We ran r2SCAN on CuGe₂As₃ [Cc] and found that its formation energy per atom is -0.07 eV per atom.
When In₆AlSb₇ [R3m] is calculated with optB88-vdW (remark: doubtful: it includes the strain energy of another functional's geometry), the formation energy per atom is -0.10 eV per atom.
When Cu₂ZrSTe₂ [C2/m] is calculated with PBEsol, the formation energy per atom is -0.66 eV per atom.
We ran SevenNet-l3i5 (machine-learned potential) on SnGeSeTe [Pm] and found that its formation energy per atom is -0.26 eV per atom.
When BaNb₂F₆ [P3̄1m] is calculated with optPBE-vdW, the formation energy per atom is -2.97 eV per atom.
We ran PBEsol on TiSiC₂ [P6₃mc] and found that its formation energy per atom is -0.10 eV per atom.
We ran r²SCAN-L on MgHgTe₂ [I4̄2d] and found that its formation energy per atom is -0.55 eV per atom.
When Zr₄InSnN₂ [P6̄m2] is calculated with HSE06, the formation energy per atom is -1.20 eV per atom.